Q: What does r2SCAN+D3(BJ) give for a sheet of InSbS$_3$ (C2/m) (1L nanosheet)?
A: The cleavage energy E$_{cl}$ is 0.3 J/m².

Task: estimate the rVV10 result for a sheet of Ta2W3S8Se2 (Cm) (2 layers).
Answer: vacuum work function 5.6 eV

Task: estimate the r2SCAN+rVV10 result for wurtzite GaAs (P6$_3$mc).
Answer: calculated largest E$_g$ near the Fermi energy 1.044 eV and calculated HOMO-LUMO gap 1.044 eV
In the lab, GaAs (F-43m) shows a band gap of 1.35 eV (direct).

Q: What does PBEsol give for a neutral Ge-on-C antisite (next to 1 C) in GeSi8C3 (Pmm2) (24-atom cell)?
A: The DOS within ~0.4 eV of E$_F$ is 0.126 states/eV per atom.

Task: estimate the r2SCAN result for a sheet of Sn$_2$O$_3$ (R$\bar{3}$) (2-layer stack).
Answer: harmonic mean of the directional hole effective masses 2.617 m_0

Q: What does r2SCAN+SOC give for neutral titanium on the niobium site (site 2 of 2) in MoTiNb$_2$C$_4$ (I$\bar{4}$m2) (32-atom supercell)?
A: The DOS within ~0.4 eV of E$_F$ is 0.397 states/eV per atom.

Q: What does r2SCAN give for the Bi$_3$PS$_3$(010) surface (P2$_1$/m) (film thickness 8.1 Å)?
A: The CBM depth below vacuum is 4.2 eV.

Task: estimate the r2SCAN result for Ta$_2$CuO$_6$ (P$\bar{1}$).
Answer: total magnetic moment per atom 0.1 μB/atom

Q: What does PBEsol+DMFT give for a substitutional zirconium impurity at the titanium site (site 2 of 2) in V$_3$TaTi$_4$C$_4$ (R3m) (1 out of 8)?
A: The largest screened d-shell local moment in the paramagnetic phase is 0.225 μ_B and the maximum instantaneous local moment of a d shell is 1.809 μ_B.

Task: estimate the PBEsol result for Sr4Ru2CoNiSi4 (I-42m).
Answer: DOS within ~0.4 eV of E$_F$ 0.582 states/eV per atom, Hill-averaged shear modulus G$_H$ 30.24 GPa, E$_{Hill}$ 71.17 GPa, maximum zone-centre vibrational frequency of the computational cell 420.2 cm-1, mixing energy relative to Sr$_2$RuCoSi$_2$ and Sr$_2$RuNiSi$_2$ in the P$\bar{4}$m2 structure -0.924 meV atom⁻¹ and Poisson's ratio (Voigt–Reuss–Hill average) 0.177

Task: estimate the r2SCAN result for a substitutional tin impurity at the chromium site in PbCr$_2$Tl$_2$O$_8$ (R$\bar{3}$m) (1 out of 4).
Answer: calculated largest E$_g$ near the Fermi energy 1.326 eV and calculated HOMO-LUMO gap 1.326 eV

Q: What does PBEsol give for the (001) surface of ε-FeSi (P213) (6.6 Å film) (remark: doubtful)?
A: The vacuum work function is 4.6 eV.

Q: What does r2SCAN-L give for the Sn$_2$Pd$_8$Pt(001) surface (Immm) (film thickness 11.8 Å) (remark: doubtful: it includes the strain energy of another functional's geometry)?
A: The E$_{surf}$ is 1.3 J/m².

Q: What does PBEsol give for V3Rh2 (Fmmm)?
A: The cell volume per atom is 13 Å³ per atom.

Q: What does HSE06 give for AlW$_3$Mo$_2$ (Cm)?
A: The calculated bandgap is 0.0 eV.

Q: What does PBEsol give for a (001) film of Ni$_2$Fe (~9 Å thick, outermost Fe replaced by Co)?
A: The DOS within ~0.2 eV of E$_F$ is 1.153 states/eV per atom, the spin polarization near the Fermi level is -68.43 % and the maximum atom-resolved spin moment is 2.724 μ_B.

Task: estimate the r2SCAN+D3(BJ) result for a sheet of ZrHf$_3$S$_4$Te$_4$ (Pm) (1L nanosheet).
Answer: cleavage energy E$_{cl}$ 0.3 J/m²

Task: estimate the LAK result for the GaB$_4$As$_5$(100) surface (Imm2) (film thickness 5.2 Å).
Answer: ionisation energy 5.5 eV

Task: estimate the PBEsol result for a (001) film of InLiF$_3$ (~13 Å thick, indexed on the ordered crystal's axes, outermost In replaced by Al).
Answer: DOS within ~0.2 eV of E$_F$ 0.365 states/eV per atom

Q: What does r2SCAN+rVV10 give for a substitutional cobalt impurity at the zinc site in ZnSr$_2$Te$_2$F$_2$ (P$\bar{4}$m2) (1 out of 4)?
A: The substitutional energy is 1.2 eV.

Q: What does r2SCAN give for the Mo$_3$W$_4$Nb$_2$(0001) surface (P$\bar{3}$m1) (film thickness 8.2 Å)?
A: The E$_{surf}$ is 3.2 J/m².

Q: What does HSE06+D3(BJ) give for a neutral tin interstitial in TaSn$_2$TiSe$_8$ (C2/m) (24-atom supercell)?
A: The DOS within ~0.4 eV of E$_F$ is 0.230 states/eV per atom.

Task: estimate the HSE12s result for the PbPdF$_6$(11$\bar{2}$0) surface (R$\bar{3}$m) (film thickness 7.3 Å).
Answer: CBM depth below vacuum 6.6 eV

Q: What does HSE06 give for a substitutional hafnium impurity at the molybdenum site in IrMo$_3$ (Pm$\bar{3}$n) (doped with 16.7% hafnium)?
A: The DOS within ~0.4 eV of E$_F$ is 0.751 states/eV per atom.

Q: What does SevenNet-0 (machine-learned potential) give for neutral zirconium on the nickel site in GaNi$_4$Zr (F$\bar{4}$3m) (24-atom simulation cell, with respect to the elemental phases)?
A: The E$_f$ is 1.3 eV.

Q: What does WC give for a neutral hydrogen interstitial in CsH$_2$N (P1) (52-atom simulation cell, with respect to the elemental phases) (remark: doubtful: it includes the strain energy of another functional's geometry)?
A: The E$_f$ is 0.2 eV.

Task: estimate the r2SCAN+rVV10 result for the MoWVGe$_6$(100) surface (Fmm2) (film thickness 7.0 Å).
Answer: total magnetic moment per atom 0.3 μB/atom

Task: estimate the PET-OMat-S+D3(BJ) (machine-learned potential) result for Ti$_3$Br$_5$Cl (Cm).
Answer: cell volume per atom 22 Å³ per atom

Q: What does r2SCAN give for Co6Pd (I4/mmm)?
A: The DOS within ~0.2 eV of E$_F$ is 0.752 states/eV per atom, the spin polarization near the Fermi level is -61.24 % and the maximum atom-resolved spin moment is 2.049 μ_B.

Q: What does PET-OMat-S (machine-learned potential) give for the (110) surface of Nb3MoRu2 (P4/mmm) (6.7 Å film)?
A: The E$_{surf}$ is 2.3 J/m².

Q: What does PBEsol give for Ga$_2$PtBa (R$\bar{3}$m)?
A: The elastic stiffness constant C$_{13}$ is 33.70 GPa, the elastic stiffness constant C$_{33}$ is 87.88 GPa, the elastic stiffness constant C$_{44}$ is 24.17 GPa, the Poisson's ratio (Voigt–Reuss–Hill average) is 0.313, the speed of sound (longitudinal, polycrystalline) is 3.549 km/s and the isotropic aggregate V$_S$ is 1.850 km/s.

Task: estimate the HSE06 result for a neutral palladium interstitial in Sn$_4$In$_2$PdSr$_2$ (I4/mmm) (36-atom supercell).
Answer: DOS within ~0.4 eV of E$_F$ 0.411 states/eV per atom